Crystal; Functional; Remark; Result
GaAs1−xSbx (x = 0.625)/Al0.8125Ga0.1875As0.4375Sb0.5625 heterojunction on InP(001); HSE06 with spin–orbit coupling; -; "band offset CBM(Al0.8125Ga0.1875As0.4375Sb0.5625) − CBM(GaAs0.375Sb0.625) 0.411 eV; band offset VBM(GaAs0.375Sb0.625) − VBM(Al0.8125Ga0.1875As0.4375Sb0.5625) 0.429 eV; calculated band gap Eg of GaAs0.375Sb0.625 0.648 eV; calculated band gap Eg of Al0.8125Ga0.1875As0.4375Sb0.5625 1.49 eV"
Si/Si1−xSnx (x = 0.125) heterojunction on Si0.375Ge0.625(001); HSE06 with spin–orbit coupling; -; "band offset CBM(Si0.875Sn0.125) − CBM(Si) 0.282 eV; band offset VBM(Si) − VBM(Si0.875Sn0.125) -0.164 eV; calculated band gap Eg of Si 0.711 eV; calculated band gap Eg of Si0.875Sn0.125 0.830 eV"
Si1−xGex (x = 0.875)/Si0.625Ge0.3125Sn0.0625 heterojunction on Si0.375Ge0.625(001); HSE06 with spin–orbit coupling; -; "band offset CBM(Si0.625Ge0.3125Sn0.0625) − CBM(Si0.125Ge0.875) -0.313 eV; band offset VBM(Si0.125Ge0.875) − VBM(Si0.625Ge0.3125Sn0.0625) 0.369 eV; calculated band gap Eg of Si0.125Ge0.875 0.834 eV; calculated band gap Eg of Si0.625Ge0.3125Sn0.0625 0.890 eV"
In0.875Ga0.125As0.4375P0.5625/In0.9375Ga0.0625As0.125P0.875 heterojunction on InP(001); HSE06 with spin–orbit coupling; -; "band offset CBM(In0.9375Ga0.0625As0.125P0.875) − CBM(In0.875Ga0.125As0.4375P0.5625) 0.138 eV; band offset VBM(In0.875Ga0.125As0.4375P0.5625) − VBM(In0.9375Ga0.0625As0.125P0.875) 0.169 eV; calculated band gap Eg of In0.875Ga0.125As0.4375P0.5625 0.939 eV; calculated band gap Eg of In0.9375Ga0.0625As0.125P0.875 1.25 eV"
InxGa1−xAs (x = 0.375)/GaAs1−xSbx (x = 0.25) heterojunction on In0.375Al0.625As(001); HSE06 with spin–orbit coupling; -; "band offset CBM(GaAs0.75Sb0.25) − CBM(In0.375Ga0.625As) 0.273 eV; band offset VBM(In0.375Ga0.625As) − VBM(GaAs0.75Sb0.25) -0.258 eV; calculated band gap Eg of In0.375Ga0.625As 0.726 eV; calculated band gap Eg of GaAs0.75Sb0.25 0.742 eV"
Hg0.375Zn0.625S0.25Te0.75/MgS on ZnSe0.55Te0.45(001); HSE06 with spin–orbit coupling; -; "band offset CBM(MgS) − CBM(Hg0.375Zn0.625S0.25Te0.75) 1.01 eV; band offset VBM(Hg0.375Zn0.625S0.25Te0.75) − VBM(MgS) 2.49 eV; calculated band gap Eg of Hg0.375Zn0.625S0.25Te0.75 0.814 eV; calculated band gap Eg of MgS 4.32 eV"
β-AlxIn1−xGaO3 (x = 0.75)/β-Al1.5In0.25Ga0.25O3 heterojunction on β-AlGaO3(010); a dielectric-dependent hybrid with spin–orbit coupling; -; "band offset CBM(β-Al1.5In0.25Ga0.25O3) − CBM(β-Al0.75In0.25GaO3) 0.495 eV; calculated band gap Eg of β-Al0.75In0.25GaO3 5.66 eV; calculated band gap Eg of β-Al1.5In0.25Ga0.25O3 6.40 eV"
In0.1875Ga0.8125As0.6875Sb0.3125/In0.25Al0.75As0.75Sb0.25 heterojunction on InP(001); HSE06 with spin–orbit coupling; -; "band offset CBM(In0.25Al0.75As0.75Sb0.25) − CBM(In0.1875Ga0.8125As0.6875Sb0.3125) 0.635 eV; band offset VBM(In0.1875Ga0.8125As0.6875Sb0.3125) − VBM(In0.25Al0.75As0.75Sb0.25) 0.385 eV; calculated band gap Eg of In0.1875Ga0.8125As0.6875Sb0.3125 0.569 eV; calculated band gap Eg of In0.25Al0.75As0.75Sb0.25 1.59 eV"
In0.3125Ga0.6875As0.375Sb0.625/AlxGa1−xSb (x = 0.75) heterojunction on InAs(001); HSE06 with spin–orbit coupling; -; "band offset CBM(Al0.75Ga0.25Sb) − CBM(In0.3125Ga0.6875As0.375Sb0.625) 0.824 eV; band offset VBM(In0.3125Ga0.6875As0.375Sb0.625) − VBM(Al0.75Ga0.25Sb) 0.181 eV; calculated band gap Eg of In0.3125Ga0.6875As0.375Sb0.625 0.308 eV; calculated band gap Eg of Al0.75Ga0.25Sb 1.31 eV"
LaxBi1−xLuO3 (x = 0.5)/KNbxSb1−xO3 (x = 0.75) heterojunction on Sr0.5Pb0.5Zr0.5Sn0.5O3(001); a dielectric-dependent hybrid with spin–orbit coupling; this method failed a lab check: barrier for electrons; band offset CBM(KNb0.75Sb0.25O3) − CBM(La0.5Bi0.5LuO3) -1.86 eV
β-Al0.25In0.5Ga1.25O3/β-Al1.25In0.5Ga0.25O3 heterojunction on β-Al0.75In0.5Ga0.75O3(−201); a dielectric-dependent hybrid with spin–orbit coupling; -; "band offset CBM(β-Al1.25In0.5Ga0.25O3) − CBM(β-Al0.25In0.5Ga1.25O3) 0.625 eV; calculated band gap Eg of β-Al0.25In0.5Ga1.25O3 4.63 eV; calculated band gap Eg of β-Al1.25In0.5Ga0.25O3 5.56 eV"
GaSb/InP heterojunction on InAs0.0625P0.9375(110); HSE06 with spin–orbit coupling; -; "band offset CBM(InP) − CBM(GaSb) -0.361 eV; band offset VBM(GaSb) − VBM(InP) 1.30 eV; calculated band gap Eg of GaSb 0.416 eV; calculated band gap Eg of InP 1.36 eV"
SrZrO3/SrHfO3 heterojunction on SrHfO3(001); a dielectric-dependent hybrid with spin–orbit coupling; this method failed a lab check: barrier for electrons; band offset CBM(SrHfO3) − CBM(SrZrO3) 0.536 eV
Si1−xGex (x = 0.1875)/Ge heterojunction on Si0.75Ge0.25(001); HSE06 with spin–orbit coupling; -; "band offset CBM(Ge) − CBM(Si0.8125Ge0.1875) 0.404 eV; band offset VBM(Si0.8125Ge0.1875) − VBM(Ge) -0.827 eV; calculated band gap Eg of Si0.8125Ge0.1875 1.01 eV; calculated band gap Eg of Ge 0.583 eV"
In0.375Ga0.625As0.3125Sb0.6875/In0.25Al0.75As0.75Sb0.25 heterojunction on In0.625Al0.375As(001); HSE06 with spin–orbit coupling; -; "band offset CBM(In0.25Al0.75As0.75Sb0.25) − CBM(In0.375Ga0.625As0.3125Sb0.6875) 0.410 eV; band offset VBM(In0.375Ga0.625As0.3125Sb0.6875) − VBM(In0.25Al0.75As0.75Sb0.25) 0.749 eV; calculated band gap Eg of In0.375Ga0.625As0.3125Sb0.6875 0.371 eV; calculated band gap Eg of In0.25Al0.75As0.75Sb0.25 1.53 eV"
ZnxMg1−xSe (x = 0.9375)/In0.4375Al0.375Ga0.1875P heterojunction on In0.75Ga0.25P(110); HSE06 with spin–orbit coupling; this method failed a lab check: barrier for electrons; band offset CBM(In0.4375Al0.375Ga0.1875P) − CBM(Zn0.9375Mg0.0625Se) 0.285 eV
GaAs0.5Sb0.5/AlAs0.4375Sb0.5625 on InP(001); HSE06 with spin–orbit coupling; -; "band offset CBM(AlAs0.4375Sb0.5625) − CBM(GaAs0.5Sb0.5) 0.366 eV; band offset VBM(GaAs0.5Sb0.5) − VBM(AlAs0.4375Sb0.5625) 0.373 eV; calculated band gap Eg of GaAs0.5Sb0.5 0.741 eV; calculated band gap Eg of AlAs0.4375Sb0.5625 1.48 eV"
GaAs1−xSbx (x = 0.9375)/InxGa1−xAs (x = 0.625) heterojunction on InP(001); HSE06 with spin–orbit coupling; -; "band offset CBM(In0.625Ga0.375As) − CBM(GaAs0.0625Sb0.9375) -0.902 eV; band offset VBM(GaAs0.0625Sb0.9375) − VBM(In0.625Ga0.375As) 0.750 eV; calculated band gap Eg of GaAs0.0625Sb0.9375 0.688 eV; calculated band gap Eg of In0.625Ga0.375As 0.536 eV"
InxGa1−xAs (x = 0.9375)/InxAl1−xP (x = 0.8125) heterojunction on AlAs0.375Sb0.625(001); HSE06 with spin–orbit coupling; -; "band offset CBM(In0.8125Al0.1875P) − CBM(In0.9375Ga0.0625As) 0.705 eV; band offset VBM(In0.9375Ga0.0625As) − VBM(In0.8125Al0.1875P) 0.443 eV; calculated band gap Eg of In0.9375Ga0.0625As 0.334 eV; calculated band gap Eg of In0.8125Al0.1875P 1.48 eV"
PbTiO3/CaHf0.5Sn0.5O3 on NdScO3(001); a dielectric-dependent hybrid with spin–orbit coupling; this method failed a lab check: barrier for electrons; band offset CBM(CaHf0.5Sn0.5O3) − CBM(PbTiO3) 2.60 eV
Ge/Si0.125Ge0.875 on Si0.5Ge0.5(001); HSE06 with spin–orbit coupling; -; "band offset CBM(Si0.125Ge0.875) − CBM(Ge) -0.0340 eV; band offset VBM(Ge) − VBM(Si0.125Ge0.875) 0.130 eV; calculated band gap Eg of Ge 0.681 eV; calculated band gap Eg of Si0.125Ge0.875 0.777 eV"
NaSbO3/AgTaO3 on CaTiO3(001); a dielectric-dependent hybrid with spin–orbit coupling; this method failed a lab check: barrier for electrons; band offset CBM(AgTaO3) − CBM(NaSbO3) 0.866 eV
GaAs/Hg0.25Zn0.75S0.4375Te0.5625 on GaAs0.75Sb0.25(110); HSE06 with spin–orbit coupling; this method failed a lab check: barrier for electrons; band offset CBM(Hg0.25Zn0.75S0.4375Te0.5625) − CBM(GaAs) 0.206 eV
GaAs1−xSbx (x = 0.9375)/AlAs1−xSbx (x = 0.875) heterojunction on GaSb(001); HSE06 with spin–orbit coupling; -; "band offset CBM(AlAs0.125Sb0.875) − CBM(GaAs0.0625Sb0.9375) 0.506 eV; band offset VBM(GaAs0.0625Sb0.9375) − VBM(AlAs0.125Sb0.875) 0.503 eV; calculated band gap Eg of GaAs0.0625Sb0.9375 0.500 eV; calculated band gap Eg of AlAs0.125Sb0.875 1.51 eV"
In0.375Ga0.625As0.8125Sb0.1875/Al0.5625Ga0.4375As0.25Sb0.75 heterojunction on InP(001); HSE06 with spin–orbit coupling; -; "band offset CBM(Al0.5625Ga0.4375As0.25Sb0.75) − CBM(In0.375Ga0.625As0.8125Sb0.1875) 0.893 eV; band offset VBM(In0.375Ga0.625As0.8125Sb0.1875) − VBM(Al0.5625Ga0.4375As0.25Sb0.75) -0.207 eV; calculated band gap Eg of In0.375Ga0.625As0.8125Sb0.1875 0.505 eV; calculated band gap Eg of Al0.5625Ga0.4375As0.25Sb0.75 1.19 eV"
Si0.96875Ge0.03125/Si on Si0.25Ge0.75(001); HSE06 with spin–orbit coupling; -; "band offset CBM(Si) − CBM(Si0.96875Ge0.03125) -0.0211 eV; band offset VBM(Si0.96875Ge0.03125) − VBM(Si) 0.0198 eV; calculated band gap Eg of Si0.96875Ge0.03125 0.629 eV; calculated band gap Eg of Si 0.627 eV"
GaAs0.0625Sb0.9375/In0.0625Al0.9375As on InP(110); HSE06 with spin–orbit coupling; -; "band offset CBM(In0.0625Al0.9375As) − CBM(GaAs0.0625Sb0.9375) 0.0847 eV; band offset VBM(GaAs0.0625Sb0.9375) − VBM(In0.0625Al0.9375As) 1.28 eV; calculated band gap Eg of GaAs0.0625Sb0.9375 0.428 eV; calculated band gap Eg of In0.0625Al0.9375As 1.80 eV"
In0.125Ga0.875As0.125Sb0.875/AlAs1−xSbx (x = 0.8125) heterojunction on GaSb(001); HSE06 with spin–orbit coupling; -; "band offset CBM(AlAs0.1875Sb0.8125) − CBM(In0.125Ga0.875As0.125Sb0.875) 0.534 eV; band offset VBM(In0.125Ga0.875As0.125Sb0.875) − VBM(AlAs0.1875Sb0.8125) 0.503 eV; calculated band gap Eg of In0.125Ga0.875As0.125Sb0.875 0.404 eV; calculated band gap Eg of AlAs0.1875Sb0.8125 1.44 eV"
Ge/GaAs0.6875Sb0.3125 on GaAs0.75Sb0.25(110); HSE06 with spin–orbit coupling; this method failed a lab check: barrier for electrons; band offset CBM(GaAs0.6875Sb0.3125) − CBM(Ge) 0.229 eV
AlxGa1−xN (x = 0.1875)/AlN heterojunction on Al0.5625Ga0.4375N(0001); HSE06 with spin–orbit coupling; -; "band offset CBM(AlN) − CBM(Al0.1875Ga0.8125N) 1.17 eV; calculated band gap Eg of Al0.1875Ga0.8125N 3.66 eV; calculated band gap Eg of AlN 5.39 eV"
CdSe/Zn0.75Cd0.25Se0.5Te0.5 heterojunction on Zn0.125Cd0.875Se(001); HSE06 with spin–orbit coupling; -; "band offset CBM(Zn0.75Cd0.25Se0.5Te0.5) − CBM(CdSe) 0.740 eV; band offset VBM(CdSe) − VBM(Zn0.75Cd0.25Se0.5Te0.5) -0.483 eV; calculated band gap Eg of CdSe 1.37 eV; calculated band gap Eg of Zn0.75Cd0.25Se0.5Te0.5 1.63 eV"
YInO3/AgTaxNb1−xO3 (x = 0.5) heterojunction on YInO3(001); a dielectric-dependent hybrid with spin–orbit coupling; this method failed a lab check: barrier for electrons; band offset CBM(AgTa0.5Nb0.5O3) − CBM(YInO3) -1.57 eV